Simulation summary

Compound  Space group  Case  Theory  Remark  Isotropic component of the ¹⁷⁷Hf hyperfine tensor [MHz]  Dipolar ¹⁷⁷Hf hyperfine coupling constant T (A∥ = a_iso + 2T) [MHz]
monoclinic HfO2  P21/c  titanium–sulfur complex (Ti_Hf–S_O), charge -2, spin 1, on the O site with 3 Hf at a mean 2.08 Å, about C1 symmetry, nucleus: Hf with 6 O at 2.05 to 2.32 Å and 1 S at 2.36 Å, 4.42 Å from the atom with the most spin  PBEsol on HSE06 geometries  hardly checked against measurements for such a metal; the isotropic part lacks core polarization  5.80  0.31